Computed values

Calculations on Sc on Ga's site next to interstitial N in wurtzite GaN (space group P63mc) (charge +2, spin 1/2, about Cs symmetry) with hybrid DFT (HSE06) yield a N↑ − N↓ summed over all Ga atoms of 0.08 electrons, a N↑ − N↓ summed over all N atoms of 0.90 electrons and a N↑ − N↓ summed over all Sc atoms of 0.02 electrons.